DFT results

| Crystal | Space group | Functional | Remark | Highest-frequency Γ mode without LO–TO splitting [1/cm] |
|---|---|---|---|---|
| Cs2KVF6 | R-3m | r2SCAN+U | without LO-TO splitting | 521 |
| rhombohedral La₂ZnTiO₆ | R3̄, #148 | r2SCAN | has imaginary modes; without LO-TO splitting | 721 |
| PuH2CP2O6 | C2/m | r2SCAN | without LO-TO splitting | 3082 |
| trigonal BaFeIrO₆ | P312, #149 | r2SCAN+U | without LO-TO splitting | 701 |
| monoclinic Ca₂ScMoO₆ | P2₁/c, #14 | r2SCAN+U | without LO-TO splitting | 789 |
| tetragonal La₂MgO₂Se₂ | P4̄m2, #115 | r2SCAN | without LO-TO splitting | 482 |
| BiNiCrO5 | P-1 | r2SCAN+U | without LO-TO splitting | 854 |
| tetragonal Fe₇Co | P4/mmm, #123 | r2SCAN | without LO-TO splitting | 311 |
| triclinic CsRe(H₃PO₄)(HPO₄)₂ | P1̄, #2 | r2SCAN | without LO-TO splitting | 3329 |
| monoclinic Pt₃Si₄ | C2/m, #12 | r2SCAN | has imaginary modes; without LO-TO splitting | 375 |
| trigonal Sr₃Al₂SnO₉ | P3̄m1, #164 | r2SCAN | without LO-TO splitting | 778 |
| orthorhombic Sr₂TaO₃N | Cmcm, #63 | r2SCAN | has imaginary modes; without LO-TO splitting | 994 |
| orthorhombic AgZn₂F₅ | Cmcm, #63 | r2SCAN | without LO-TO splitting | 469 |
| monoclinic Sr₃Co₂O₆ | C2/c, #15 | r2SCAN+U | has imaginary modes; without LO-TO splitting | 621 |
| K2ZnCl4 | Pna21 | r2SCAN+rVV10 | has imaginary modes; without LO-TO splitting | 327 |
| orthorhombic AgPS | Pnma, #62 | r2SCAN | without LO-TO splitting | 520 |
| monoclinic Ca₂PtRhO₆ | C2/m, #12 | PBEsol+U | without LO-TO splitting | 666 |
| Ba2IrO4 | I41/acd | r2SCAN | without LO-TO splitting | 668 |
| α-K₂AgF₄ | - | PBEsol+U | without LO-TO splitting | 411 |
| MgCd3Te4 | P-43m | r2SCAN+rVV10 | without LO-TO splitting | 252 |
| rhombohedral Sr₇Sn(BO₃)₆ | R3̄, #148 | r2SCAN | without LO-TO splitting | 1350 |
| AgGaSnS4 | I-4 | r2SCAN+rVV10 | without LO-TO splitting | 358 |
| monoclinic Zn(BF₄)₂ | C2/m, #12 | r2SCAN+rVV10 | without LO-TO splitting | 1238 |
| L12 TiIr3 | Pm-3m | r2SCAN | without LO-TO splitting | 209 |
| orthorhombic Ba₄PdTi₂O₁₀ | Cmce, #64 | r2SCAN | without LO-TO splitting | 805 |
| Sm3SbO3 | C2/m | r2SCAN | without LO-TO splitting | 527 |
| BaBi2B4O10 | P21/c | r2SCAN | without LO-TO splitting | 1364 |
| rhombohedral ScSb₃Te₆ | R3̄m, #166 | r2SCAN+rVV10 | without LO-TO splitting | 215 |
| tetragonal BaLa₂Cr₂O₇ | I4/mmm, #139 | r2SCAN+U | without LO-TO splitting | 630 |
| hexagonal Ho₃(SeO₃)₄F | P6₃mc, #186 | r2SCAN | has imaginary modes; without LO-TO splitting | 888 |
| monoclinic In₃SbS₆ | P2₁/m, #11 | r2SCAN+rVV10 | has imaginary modes; without LO-TO splitting | 358 |
| hexagonal NaSnP | P6₃mc, #186 | r2SCAN+rVV10 | without LO-TO splitting | 326 |